At the revTPSS level, GeSi2C3 (P3m1, #156) shows a formation energy of -0.14 eV per atom.
According to DFT (PBEsol), NiRuGeSi (Pm, #6) has a formation energy of -0.48 eV per atom.